DFT-PBEsol gives MgHgO2 (space group C2/c) (remark: without LO-TO splitting) a highest zone-center phonon frequency of 630 cm-1.
HISS predicts that MgVO3 (space group Cmcm) (-3% uniaxial strain along [001], other dimensions held) (remark: without LO-TO splitting) has a highest zone-center phonon frequency of 1062 cm-1.
PET-OMat-S (machine-learned potential) gives Ru2GeAl (space group P4/mmm) (remark: without LO-TO splitting) a highest zone-center phonon frequency of 320 cm-1.
DFT (r2SCAN) predicts that orthorhombic Ga$_{2}$SeTe$_{2}$ (space group Imm2, no. 44) (at 2 GPa) (remark: without LO-TO splitting) has a highest zone-center phonon frequency of 273 cm-1.